CaCd2Ga2N4 (Cm) (on the lattice of CaMg2Ga2N4) was studied in r²SCAN, where its ⟨d_NN⟩ equals 2.007 Å and its ⟨d_NN⟩ (Cd site, 4-fold coordination) equals 2.241 Å. Within r²SCAN, CaCdPH (R3̄m, no. 166) (with the lattice vectors of CaZnPH) is found to have a ⟨d_NN⟩ of 2.201 Å and an average first-shell bond length around the Cd site of 1.869 Å.